Relaxed structures from a DFT study of BH3 adsorbed on Ru(0001) precovered with 11.8 O per nm²

They can include metastable forms and reference structures, such as a clean host or a free molecule. Learned potentials proposed many of the starting structures, and made any amorphous part.

A slab (BH3O12Ru64), relaxed in rev-vdW-DF2 with the first 32 atoms held:
80
Lattice="10.8425 0 0 -5.4212 9.3898 0 0 0 22.5" pbc="T T F"
Ru 0 1.565 6
Ru 2.711 1.565 6
Ru 5.421 1.565 6
Ru 8.132 1.565 6
Ru -1.355 3.912 6
Ru 1.355 3.912 6
Ru 4.066 3.912 6
Ru 6.777 3.912 6
Ru -2.711 6.26 6
Ru 0 6.26 6
Ru 2.711 6.26 6
Ru 5.421 6.26 6
Ru -4.066 8.607 6
Ru -1.355 8.607 6
Ru 1.355 8.607 6
Ru 4.066 8.607 6
Ru 1.355 0.783 8.138
Ru 4.066 0.783 8.138
Ru 6.777 0.783 8.138
Ru 9.487 0.783 8.138
Ru 0 3.13 8.138
Ru 2.711 3.13 8.138
Ru 5.421 3.13 8.138
Ru 8.132 3.13 8.138
Ru -1.355 5.477 8.138
Ru 1.355 5.477 8.138
Ru 4.066 5.477 8.138
Ru 6.777 5.477 8.138
Ru -2.711 7.825 8.138
Ru 0 7.825 8.138
Ru 2.711 7.825 8.138
Ru 5.421 7.825 8.138
Ru 4.076 3.926 10.222
Ru -1.364 8.609 10.242
Ru 4.072 8.608 10.249
Ru -0.02 1.582 10.272
Ru 2.72 1.577 10.25
Ru 5.414 1.577 10.263
Ru 8.129 1.579 10.268
Ru -1.373 3.918 10.259
Ru 1.342 3.909 10.302
Ru 6.772 3.91 10.277
Ru -2.715 6.26 10.26
Ru -0.017 6.258 10.27
Ru 2.724 6.25 10.269
Ru 5.41 6.263 10.264
Ru -4.076 8.588 10.264
Ru 1.351 8.609 10.29
Ru 1.366 0.796 12.32
Ru 4.027 0.769 12.397
Ru 9.521 0.764 12.401
Ru 2.648 3.073 12.409
Ru 1.356 5.461 12.418
Ru -2.745 7.865 12.404
Ru 5.45 7.862 12.416
Ru 6.774 0.782 12.488
Ru 0.081 3.07 12.511
Ru 5.378 3.113 12.475
Ru 8.132 3.11 12.466
Ru 4.036 5.449 12.482
Ru -1.344 5.481 12.462
Ru 6.769 5.502 12.467
Ru -0.012 7.825 12.498
Ru 2.728 7.82 12.502
O -1.324 3.894 13.64
O 5.338 1.542 13.669
O 8.21 1.548 13.668
O 3.966 3.85 13.675
O 6.763 3.917 13.67
O 0.027 6.204 13.678
O 2.674 6.2 13.69
O -2.729 6.328 13.657
O 5.43 6.319 13.666
O 1.357 8.611 13.697
O -1.471 8.664 13.679
O 4.181 8.664 13.691
H 1.403 0.834 14.074
B 1.567 2.18 14.059
H 0.365 2.675 14.215
H 2.045 2.387 15.142

A slab (BH3O12Ru64), relaxed in rev-vdW-DF2 with the first 32 atoms held:
80
Lattice="10.8425 0 0 -5.4212 9.3898 0 0 0 22.5" pbc="T T F"
Ru 0 1.565 6
Ru 2.711 1.565 6
Ru 5.421 1.565 6
Ru 8.132 1.565 6
Ru -1.355 3.912 6
Ru 1.355 3.912 6
Ru 4.066 3.912 6
Ru 6.777 3.912 6
Ru -2.711 6.26 6
Ru 0 6.26 6
Ru 2.711 6.26 6
Ru 5.421 6.26 6
Ru -4.066 8.607 6
Ru -1.355 8.607 6
Ru 1.355 8.607 6
Ru 4.066 8.607 6
Ru 1.355 0.783 8.138
Ru 4.066 0.783 8.138
Ru 6.777 0.783 8.138
Ru 9.487 0.783 8.138
Ru 0 3.13 8.138
Ru 2.711 3.13 8.138
Ru 5.421 3.13 8.138
Ru 8.132 3.13 8.138
Ru -1.355 5.477 8.138
Ru 1.355 5.477 8.138
Ru 4.066 5.477 8.138
Ru 6.777 5.477 8.138
Ru -2.711 7.825 8.138
Ru 0 7.825 8.138
Ru 2.711 7.825 8.138
Ru 5.421 7.825 8.138
Ru -0.007 1.572 10.241
Ru 8.134 1.568 10.242
Ru 1.342 3.932 10.238
Ru 6.78 3.936 10.241
Ru -1.364 8.586 10.226
Ru 2.708 1.575 10.295
Ru 5.418 1.574 10.293
Ru -1.36 3.914 10.297
Ru 4.061 3.91 10.304
Ru -2.737 6.268 10.262
Ru 0.017 6.266 10.261
Ru 2.69 6.255 10.267
Ru 5.435 6.253 10.266
Ru -4.059 8.605 10.261
Ru 1.344 8.606 10.26
Ru 4.059 8.614 10.29
Ru 1.358 0.781 12.414
Ru 6.772 0.777 12.411
Ru 4.066 0.866 12.405
Ru -0.029 3.126 12.387
Ru 8.155 3.127 12.387
Ru -1.36 5.451 12.404
Ru 4.065 5.472 12.411
Ru 9.485 0.823 12.466
Ru 2.759 3.078 12.498
Ru 5.364 3.074 12.495
Ru 1.344 5.476 12.453
Ru 6.781 5.478 12.453
Ru 2.694 7.819 12.489
Ru 5.433 7.818 12.485
Ru -2.715 7.859 12.473
Ru 0.002 7.861 12.469
O 1.298 3.89 13.615
O 6.826 3.889 13.611
O -1.355 8.706 13.645
O 0.03 1.618 13.666
O 8.097 1.618 13.665
O -2.672 6.216 13.664
O -0.045 6.215 13.661
O 2.729 6.191 13.678
O 5.399 6.192 13.681
O 4.065 8.626 13.663
O -4.044 8.669 13.698
O 1.329 8.668 13.7
B 4.062 2.139 14.116
H 3.058 2.939 14.252
H 5.074 2.93 14.25
H 4.063 1.528 15.154

A slab (BH3O12Ru64), relaxed in rev-vdW-DF2 with the first 32 atoms held:
80
Lattice="10.8425 0 0 -5.4212 9.3898 0 0 0 22.5" pbc="T T F"
Ru 0 1.565 6
Ru 2.711 1.565 6
Ru 5.421 1.565 6
Ru 8.132 1.565 6
Ru -1.355 3.912 6
Ru 1.355 3.912 6
Ru 4.066 3.912 6
Ru 6.777 3.912 6
Ru -2.711 6.26 6
Ru 0 6.26 6
Ru 2.711 6.26 6
Ru 5.421 6.26 6
Ru -4.066 8.607 6
Ru -1.355 8.607 6
Ru 1.355 8.607 6
Ru 4.066 8.607 6
Ru 1.355 0.783 8.138
Ru 4.066 0.783 8.138
Ru 6.777 0.783 8.138
Ru 9.487 0.783 8.138
Ru 0 3.13 8.138
Ru 2.711 3.13 8.138
Ru 5.421 3.13 8.138
Ru 8.132 3.13 8.138
Ru -1.355 5.477 8.138
Ru 1.355 5.477 8.138
Ru 4.066 5.477 8.138
Ru 6.777 5.477 8.138
Ru -2.711 7.825 8.138
Ru 0 7.825 8.138
Ru 2.711 7.825 8.138
Ru 5.421 7.825 8.138
Ru 0.001 6.272 10.236
Ru -1.361 8.606 10.242
Ru -0.016 1.557 10.265
Ru 2.702 1.56 10.259
Ru 5.423 1.57 10.289
Ru 8.135 1.571 10.275
Ru -1.356 3.891 10.265
Ru 1.339 3.902 10.272
Ru 4.072 3.918 10.264
Ru 6.777 3.912 10.253
Ru -2.737 6.27 10.273
Ru 2.701 6.264 10.256
Ru 5.41 6.272 10.263
Ru -4.079 8.607 10.263
Ru 1.354 8.615 10.264
Ru 4.059 8.607 10.278
Ru -1.348 5.509 12.318
Ru 1.338 5.481 12.321
Ru 2.692 3.136 12.402
Ru 6.802 5.496 12.414
Ru -2.694 7.784 12.402
Ru -0.039 7.784 12.398
Ru 1.357 0.809 12.463
Ru 4.068 0.775 12.504
Ru 6.778 0.798 12.495
Ru 9.47 0.794 12.484
Ru 5.431 3.139 12.506
Ru 0.024 3.227 12.487
Ru 8.163 3.192 12.501
Ru 4.03 5.473 12.482
Ru 2.678 7.802 12.48
Ru 5.429 7.817 12.473
O 0.003 1.617 13.653
O 2.678 1.62 13.678
O 5.425 1.565 13.71
O 8.145 1.605 13.706
O 3.991 3.912 13.674
O 6.817 4 13.708
O 2.567 6.186 13.681
O 5.468 6.25 13.67
O -1.365 8.479 13.684
O 1.289 8.543 13.66
O -4.017 8.57 13.653
O 4.06 8.593 13.685
H 0.123 3.952 14.039
B -1.268 4.146 14.022
H -1.392 5.492 14.068
H -1.57 3.815 15.134
